First-principles data

At the DFT (r2SCAN) level, the Σ5 (001) twist grain boundary in fcc Ag (remark: not checked against measurements) shows a work of separation of 1.56 J/m².
At the r2SCAN + SOC level, V3PN (space group Cmcm) (remark: not checked against measurements) shows a ballistic conductance per area (across the (111) plane) of 0.703 ×10¹⁵ S/m² and a ballistic conductance per area (mean over all planes) of 0.648 ×10¹⁵ S/m².
At the PBE0-D3(BJ)/SMD//B3LYP-D4 with no outer waters level, the aqueous conversion of [La(C5H7O2)(H2O)7]²⁺ (tricapped trigonal prismatic, singlet, ligand bound by 2 carbonyl O) to [La(C5H7O2)(H2O)6]²⁺ (square antiprismatic, singlet, ligand bound by 2 carbonyl O) (balanced by liquid water; ligand, in any protonation state: acetylacetonate) (remark: not checked against measurements) shows a standard Gibbs energy change at 25 °C of -4.0 kJ/mol.
At the DD-PBE0 on HSE06 geometries level, interstitial H next to interstitial H in α-Al2O3 (space group R-3c) (charge +1, spin 1/2, about C1 symmetry, nucleus: O with 4 Al at 1.87 to 2.01 Å and 1 H at 1.94 Å, 1.94 Å from the atom with the most spin) (remark: this charge is never the stable one) shows an isotropic ¹⁷O hyperfine coupling a of -34.3 MHz, an axial ¹⁷O hyperfine coupling b (A∥ = a + 2b) of -10.1 MHz, a quadrupole coupling eQVzz/h of ¹⁷O of 2.19 MHz and a net spin on the atom (in its Voronoi cell) of 0.054 electrons.
At the optB88-vdW//rev-vdW-DF2 level, the reaction BC* → B* + C* on Al/Rh-terminated RhAl(110) (remark: not checked against measurements) shows a reaction energy (each species adsorbed separately) of 0.78 eV.
According to ωB97X-D3(BJ), gaseous AlCl(NMe2)2⁺ (doublet, cation of: chlorobis(dimethylamido)aluminium) has a Hirshfeld charge on the Al atom of 0.65 e, a Hirshfeld charge on the Cl atom of -0.13 e, a least positive Hirshfeld charge on one dimethylamido ligand of -0.02 e, a most positive Hirshfeld charge on one dimethylamido ligand of 0.50 e, a Hirshfeld spin population on the Al atom of 0.03 and a Hirshfeld spin population on the Cl atom of 0.01.
According to HSE06 on r2SCAN geometries, magnesia (space group No. 225) (in shear on (111) along [1-10], other stresses relaxed) (remark: past the first instability in r2SCAN; on a coarse k-mesh that may miss the band edges) has a band gap (at r2SCAN's highest stress) of 5.12 eV.
According to ωB97M-V//ωB97X-D3(BJ), the gas-phase reaction CF3CN⁺ → CF3C⁺ (rearranged) + N (parent molecule: trifluoroacetonitrile) (remark: not checked against measurements) has a dissociation energy at 0 K of 4.05 eV.
According to r2SCAN + T-matrix and Boltzmann transport, the F interstitial in monoclinic gallium(III) oxide (charge -1, no free-carrier scattering, 1e20 defects/cm³) (remark: this method missed its lab check on dopants that give free carriers; the defect's scattering is probably a little low; the longest shear waves are probably too slow) has a mean phonon-defect scattering rate from the force-constant change alone (1 THz) of 0.26 ns⁻¹.
According to LAK on r2SCAN geometries, In2O3 (Ia-3) with Si on 3.12% of the In sites (9.5×10²⁰ cm⁻³) (periodic array of neutral dopants, site beside 6 O, at the undoped r2SCAN lattice, site symmetry -3, no spin-orbit coupling) (remark: not checked against measurements; another form is close in energy, and other methods may prefer it) has a Fermi level above the conduction band edge (undoped host with as many electrons in jellium) of 1.174 eV.
According to rev-vdW-DF2, the Ni-terminated (100) surface of δ-phase Ni2Si with adsorbed H atoms (lattice axes b < a < c) (1.05 nm² cell) (remark: not checked against measurements; at best metastable in rev-vdW-DF2) has a mean formation energy per adsorbate (15.3 per nm², against H2(g)) of -0.11 eV.
At the DFT (LDA) level, polar orthorhombic (Pca21) HfO2 with Y on 12.5% of the cation sites and compensating vacancies on 3.12% of the O sites ((001) film at 0% biaxial strain, one quasi-random Hf28Y4O62 cell, single domain, axis 1 the long one and 3 along the polarization as counted from fluorite) (remark: not checked against measurements) shows an elastic constant C44 of 77 GPa, an elastic constant C55 of 67 GPa and an elastic constant C66 of 106 GPa.
According to r2SCAN + SOC + Boltzmann transport with a constant mean free path, Ba4Bi3 (space group No. 220) (r2SCAN structure) (remark: the same calculation in r2SCAN missed its lab check; without dispersion, so weakly bound layers or chains may lie too far apart) has an ordinary weak-field Hall coefficient at 295 K (negative if electron-like) of 26.5 ×10⁻¹⁰ m³/C.
At the RPBE//rev-vdW-DF2 level, the reaction SiHN(C(CH3)(NCH(CH3)2))(CH(CH3)2)* → SiN(C(CH3)(NCH(CH3)2))(CH(CH3)2)* + H* on Co(0001) (remark: not checked against measurements) shows a reaction energy (each species adsorbed separately) of -0.36 eV.
According to DFT (r2SCAN), 4H-SiC:Ge (P63mc, [Ge] = 1.0×10²¹ cm⁻³, 2.08% of Si sites) (periodic array of neutral dopants, site beside 4 C (hexagonal), at the undoped r2SCAN lattice, site symmetry 3m) (remark: not checked against measurements; another form is close in energy, and other methods may prefer it) has a lattice strain along c if the cell were freed of 0.102 %, a lattice strain perpendicular to c if the cell were freed of 0.103 %, a linear lattice strain per dopant density of 1.02 Å³ and a theoretical change in the band gap from the dopants' lattice strain alone of 0.000 eV.
According to DFT (r2SCAN), P substituting for O in indium gallium zinc oxide (space group No. 160) (ordered model, (3 Ga + 1 Zn)-coordinated O site, charge -1) has a displacement of P from the lattice site of 0.45 Å.